Simulation summary

formula; space group; functional; ΔE(VB1–VB2) [eV]
double antiperovskite Na6OSI2; -; r2SCAN meta-GGA; 0.00
YHTe; P-6m2; r2SCAN meta-GGA; 0.40
KMg4P3O12; Pnnm; r2SCAN meta-GGA; 0.00
TaTiYO6; P21/c; r2SCAN meta-GGA; 0.00
Zn3TeS2; Cc; r2SCAN meta-GGA; 0.08
CuLa2CsSe4; Cmcm; r2SCAN+rVV10; 0.00
AlOsFeNb; F-43m; r2SCAN meta-GGA; 0.00
TlSrPS4; Pnma; r2SCAN+rVV10; 0.00
KNaB2Cl8; R-3; r2SCAN+rVV10; 0.00
Ta3NpCs2O12; R-3m; r2SCAN meta-GGA; 0.00
RhSbO4; P21/c; r2SCAN meta-GGA; 0.58
In4GeSe4; Pa-3; r2SCAN+rVV10; 0.00
half-Heusler BiNiDy; -; r2SCAN meta-GGA; 0.00
V2Mg2SrO8; I41cd; r2SCAN meta-GGA; 0.00
C2H5N4Cl; P21; r2SCAN+rVV10; 0.00
BaSiS3; C2/c; r2SCAN+rVV10; 0.00
C10H8N2O4Zn; P-1; r2SCAN+rVV10; 0.03
Ga4Hg11P4Cl16; C2/m; r2SCAN+rVV10; 0.60
MgRb2BrCl3; Immm; r2SCAN+rVV10; 0.02
LuK3Si2O7; P63/mmc; r2SCAN meta-GGA; 0.00
Sn3Sr2BaO9; C2; r2SCAN meta-GGA; 0.01
La2S3; Pnma; r2SCAN+rVV10; 0.00
ZrS2; P63mc; r2SCAN+rVV10; 0.07
Ti3Bi3YO12; Pc; r2SCAN meta-GGA; 0.00